Simulation summary

monoclinic C6H8FeN10O2S2 (space group C2/c) by r2SCAN+rVV10 => wavelength of the reflectance dip 420 nm, reflectance at the dip 6 %
rhombohedral BaPtAgIn (space group R3m) by r2SCAN meta-GGA => modulus of rigidity 21.1 GPa, E 55.9 GPa, Poisson ratio 0.33, crystallographic density D_x 8.50 g/cm3, bulk modulus B 50.5 GPa, universal elastic anisotropy (A_U) 0.72
gamma1-Cr5Al8 (space group I-43m) by HSE06 hybrid DFT => calculated E_g 0.00 eV
tetragonal MoPd5Zn4 (space group P4/mmm) by r2SCAN meta-GGA => Pd–Zn nearest-neighbor distance 2.64 Å, Mo–Pd nearest-neighbor distance 2.79 Å
tetragonal MgPt5Zn4 (space group P4/mmm) by r2SCAN meta-GGA => second-order elastic constant C11 310 GPa, second-order elastic constant C12 95.3 GPa, second-order elastic constant C13 156 GPa, second-order elastic constant C33 223 GPa, second-order elastic constant C44 87.5 GPa, second-order elastic constant C66 63.9 GPa
Ag2NbVS4 (space group P-6m2) by r2SCAN meta-GGA (remark: With all its spins parallel, the crystal lies 66 meV per spin above this order in r2SCAN, which is far less than in the model. So its spins don't follow the model, and none of these values can be relied on) => mean local plus induced spin moment per V atom 0.93 Bohr magnetons
orthorhombic CaAg10Zn2 (space group Fmmm) by r2SCAN meta-GGA => spectral width of the indefinite-permittivity range 0.00 eV, average interband ε₂ between 800 and 2500 nm 44
C6H3Cl3O (space group P21/c) by r2SCAN+rVV10 => calculated E_g 3.75 eV
triclinic K2TlMnI6 (space group P1) by r2SCAN+U+rVV10 => magnetic moment per atom 0.41 μ_B/atom
orthorhombic Ra2CmO4 (space group Pbam) by r2SCAN shifted to the HSE06 gap => refractive index n along [100] at λ = 589 nm 1.68, refractive index n along [010] at λ = 589 nm 2.18, refractive index n in the crystallographic c direction at λ = 589 nm 2.11
LaZnAl11O19 (space group P63mc) by r2SCAN shifted to the HSE06 gap => RI at 589 nm (polarization ⊥ c) 1.75, refractive index n in the crystallographic c direction at λ = 589 nm 1.74
orthorhombic AgFeF4 (space group Cmcm) by r2SCAN+U => bulk elastic modulus 67 GPa
tetragonal Li6WN4 (space group P4_2/nmc) by HSE06 hybrid DFT => calculated E_g 4.30 eV
Zr2GaP (space group P21/m) by r2SCAN meta-GGA => product of resistivity and electron mean free path along the least favourable axis 28.4 ×10⁻¹⁶ Ω m²
AgCm3SnS7 (space group P63) by r2SCAN meta-GGA => total magnetic moment 7 μB per formula unit, saturation magnetization 0.30 T
orthorhombic Ba2YMnS5 (space group Cmc2_1) by r2SCAN+rVV10 shifted to the HSE06 gap => refractive index n along [100] at λ = 589 nm 1.92, refractive index n along [010] at λ = 589 nm 2.31, refractive index n in the crystallographic c direction at λ = 589 nm 1.94